Computed values

Formula, Space group, Method, Result
Sr5Ca3Si4, Pm, "the study of doping limits (r²SCAN, against HSE06's band edges)", depth of the n-type pinning level below the bottom of the conduction band -0.557 eV; p-type dopability limit above the valence band edge -0.10 eV
Y2Te3, Fddd, "the study of doping limits (r²SCAN+rVV10, against HSE06's band edges)", depth of the n-type pinning level below the bottom of the conduction band -0.93 eV; p-type dopability limit above the valence band edge 0.16 eV; lesser of the p-type doping limit above EV and the n-type doping limit below EC -0.93 eV
orthorhombic CuBiS2, Pnma, "the study of doping limits (r²SCAN+rVV10, against HSE06's band edges)", "depth of the n-type pinning level below the bottom of the conduction band 0.31 eV; p-type dopability limit above the valence band edge 0.06 eV; max(n-type doping limit below CBM, p-type doping limit above VBM) 0.31 eV"
rhombohedral MgCN2, R-3m, "the study of doping limits (r²SCAN+rVV10, against HSE06's band edges)", depth of the n-type pinning level below the bottom of the conduction band 0.74 eV; p-type dopability limit above the valence band edge 0.98 eV
orthorhombic Ga6Ba2O11, Pnnm, "the study of doping limits (r²SCAN, against HSE06's band edges)", depth of the n-type pinning level below the bottom of the conduction band 0.02 eV; p-type dopability limit above the valence band edge 1.07 eV
cubic ordered Hg0.75Cd0.25Te, P-43m, "the study of doping limits (r²SCAN+rVV10, against HSE06's band edges)", depth of the n-type pinning level below the bottom of the conduction band -0.52 eV; p-type dopability limit above the valence band edge -0.30 eV
Sr2Bi2Se5, P-3m1, "the study of doping limits (r²SCAN+rVV10, against HSE06's band edges)", depth of the n-type pinning level below the bottom of the conduction band 0.13 eV; p-type dopability limit above the valence band edge 0.48 eV
monoclinic Be2MgTe3, Cc, "the study of doping limits (r²SCAN+rVV10, against HSE06's band edges)", "depth of the n-type pinning level below the bottom of the conduction band 0.65 eV; p-type dopability limit above the valence band edge -0.38 eV; max(n-type doping limit below CBM, p-type doping limit above VBM) 0.65 eV"
tetragonal Al2Ca3O6, I4/mmm, "the study of doping limits (r²SCAN, against HSE06's band edges)", depth of the n-type pinning level below the bottom of the conduction band 0.68 eV; p-type dopability limit above the valence band edge 0.32 eV
ZnScAlO4, Cmcm, "the study of doping limits (r²SCAN, against HSE06's band edges)", depth of the n-type pinning level below the bottom of the conduction band 1.23 eV; p-type dopability limit above the valence band edge 1.07 eV
orthorhombic ZnCd2S3, Imm2, "the study of doping limits (r²SCAN, against HSE06's band edges)", "depth of the n-type pinning level below the bottom of the conduction band -0.61 eV; p-type dopability limit above the valence band edge -0.07 eV; max(n-type doping limit below CBM, p-type doping limit above VBM) -0.07 eV"
tetragonal Al4BaSb2O12, I4/m, "the study of doping limits (r²SCAN, against HSE06's band edges)", depth of the n-type pinning level below the bottom of the conduction band 1.29 eV; p-type dopability limit above the valence band edge 1.42 eV